We ran ωB97M-V//ωB97X-D3(BJ) on the gas-phase dissociation Ga(NHMe)3⁺ → Ga(NHMe)2 + NHMe⁺ (rearranged) (remark: not checked against measurements) and found that its dissociation energy at 0 K is 1.54 eV.

We ran r2SCAN on amorphous indium gallium oxide (In:Ga = 3:1 in atomic ratio) with interstitial hydrogen (remark: a learned potential made the glass; not checked against measurements; the RPA puts such levels lower in energy) and found that its inter-sample SD of the (+1/-1) defect transition level from each charge state's minimum-energy site (non-hydride configurations excluded at q = -1) is 0.12 eV.

When the oxygen self-interstitial in low quartz (SiO<sub>2</sub>) (charge -1, spin 1/2, about C1 symmetry, nucleus: O with 2 Si at 1.69 to 1.80 Å, part of the defect, 1.98 Å from the atom with the most spin) is calculated with r2SCAN on HSE06 geometries (remark: in a test radical the isotropic part was over 25% off the all-electron value), the ¹⁷O hyperfine coupling (A<sub>xx</sub> + A<sub>yy</sub> + A<sub>zz</sub>)/3 is -46.3 MHz and the axial component of the ¹⁷O hyperfine tensor, (A∥ − A<sub>iso</sub>)/2 is -80.5 MHz.

We ran PBEsol ΔSCF on r2SCAN geometries on a substitutional bismuth impurity at the aluminum site in α-Al<sub>2</sub>O<sub>3</sub> (R-3c) (charge 0, atom: O with 3 Al at 1.80 to 1.93 Å, 1 Bi at 2.15 Å and 1 O at 2.30 Å, 2.1 Å from the defect) (remark: such values missed their lab check) and found that its binding-energy shift of the O 1s photoemission peak from its position in the defect-free material is -0.56 eV.

We ran HSE06 on r2SCAN geometries on an O atom (bonded to 1 In and 2 Zn; 3.03 Å from the defect) at an O vacancy holding one H (charge +1; as H on metal; the missing O was bonded to 2 In and 1 Zn; nearest metals In at 2.1 Å, Zn at 2.5 Å, In at 2.6 Å, Zn at 2.9 Å and Zn at 3.7 Å) in InGaZnO<sub>4</sub> (amorphous, low density, 4.75 g/cm³) (remark: such values missed their lab check; a learned potential made the glass) and found that its nuclear quadrupole coupling constant C_Q of ¹⁷O is 5.45 MHz.

We ran rev-vdW-DF2 on solid Zr(C9H16NO2)2(NEt2)2 (C9H16NO2 has SMILES COCCCN=C(C)C=C(C)[O-]) (molecular crystal, space group C2/c, 2 formula units per primitive cell) and found that its average length of the Zr–O bonds is 2.092 Å, its average length of the Zr–N bonds is 2.246 Å, its shortest nonbonded H...H distance between molecules is 2.19 Å, its smallest intermolecular C–H separation is 2.76 Å and its smallest intermolecular O–H separation is 2.67 Å.

We ran HSE06 on r2SCAN geometries on phosphorus-doped SiGe (F-43m) with a dopant concentration of 7.3×10²⁰ atoms/cm³ (3.12% of the germanium replaced) (ordered alloy, periodic array of neutral dopants, at the undoped r2SCAN lattice, no spin-orbit coupling) (remark: this method missed its lab check) and found that its calculated ΔE<sub>g</sub> on doping (host-like band edges) is -0.018 eV.

When the Σ55 (756)[11-2] symmetric tilt grain boundary in bcc Mo is calculated with RPBE (remark: the same calculation in r2SCAN missed its lab check), the grain-boundary energy, γ<sub>GB</sub> is 1.885 J m⁻².

We ran B2GP-PLYP-D3(BJ)//ωB97X-D3(BJ) on the gas-phase dissociative ionization e⁻ + GeCl3(O2CH) → GeCl2(O2CH) + Cl⁺ + 2 e⁻ (remark: not checked against measurements) and found that its 0 K thermochemical limit for the reaction is 16.66 eV.

We ran ωB97M-V//ωB97X-D3(BJ) on gaseous In(NHMe) (name: (methylamido)indium) and found that its energy of the relaxed cation relative to the cation at the neutral geometry is -0.60 eV.

When XeF<sub>2</sub>/monolayer MoS<sub>2</sub>, freestanding (coverage 0.72 per nm², intact) is calculated with r2SCAN+rVV10 (remark: not checked against measurements), the adsorption energy E<sub>ads</sub> (negative = exothermic) is -0.27 eV.

When the band of the rock of NH2 bonded to Si (2 modes per cell) at the reacting site after the step N-H* + HfCl4 → N-HfCl3* + HCl on NH<sub>2</sub>/H-terminated Si(100)-(2×1) (one of each per dimer, all NH<sub>2</sub> on the same side of the dimer row) (1.2 nm² cell) is calculated with PBEsol (remark: not checked against measurements; the product may have lower forms), the IR intensity per cell with the field normal to the surface is 1.9 km/mol.

We ran ωB97M-V//ωB97X-D3(BJ) on gas-phase NbO(NH<sub>2</sub>)<sub>3</sub> fragmentation yielding NbO(NH<sub>2</sub>)<sub>2</sub> and NH<sub>2</sub> (remark: not checked against measurements; a structure keeps a stray imaginary mode) and found that its BDE(0 K) is 4.00 eV.

We ran HSE06 + Boltzmann transport with a constant relaxation time on Y2Ir3Ge5 (Ibam) (r2SCAN structure, axes c < a < b) (remark: the same calculation in r2SCAN missed its lab check on Hall coefficients for a constant mean free path) and found that its ordinary Hall coefficient R<sub>0</sub> at 295 K in a weak field parallel to a (negative for electron-like carriers) is 2.62 ×10⁻¹⁰ m³/C, its ordinary low-field Hall coefficient R<sub>H</sub> for B ∥ b at 295 K (negative for electrons) is -0.664 ×10⁻¹⁰ m³/C, its ordinary Hall coefficient R<sub>0</sub> in the low-field limit (T = 295 K, H ∥ c, negative for electrons) is 14.3 ×10⁻¹⁰ m³/C and its ordinary R<sub>H</sub> at 295 K (low-field limit, directional average, negative if electron-like) is 5.43 ×10⁻¹⁰ m³/C.

We ran ωB97M-V//ωB97X-D3(BJ) on the fragmentation pathway [Mo(O)H<sub>2</sub>]⁺ → Mo(O)H + [H]⁺ (gas phase) (remark: not checked against measurements) and found that its dissociation energy at 0 K is 8.10 eV.

We ran r2SCAN+rVV10 on the reaction Al(NMe3)2* + 3 F* → AlF3(NMe3)2(g) at the added Al atom (originally bonded to 5 F) on α-AlF<sub>3</sub> (01-12) surface with one additional AlF<sub>3</sub> unit on it (1.92 nm² cell) (remark: not checked against measurements; a state may be metastable) and found that its desorption energy of the etching product is 2.62 eV.